Simulation summary

SbO(AsO4) (P4/n); r2SCAN+rVV10; elastic shear modulus: 89 GPa; E: 213 GPa
AgBiCu₁₅Ga₈Al₇Te₃₂ (P1); HSEsol; total magnetic moment per atom: 0.00 μB per atom
WO3 (P63cm), (11-20) surface, on: cation; r2SCAN+U; adsorption energy for H₂O bound to a cationic metal or metalloid centre: -1.14 eV; adsorption energy for NH₃ bound to a cationic metal or metalloid centre: -1.52 eV; E_ads(H₂O) − E_ads(NH₃) on a metal or metalloid ion: 0.37 eV
Hf₆Sn₃C₄ (R3m); r2SCAN; mass density: 11.40 g cm⁻³; decomposition energy (negative if stable): 69 meV atom⁻¹; cohesive energy (E_coh): 6.84 eV atom⁻¹; electronic density of states at the Fermi level N(EF): 0.31 per eV per atom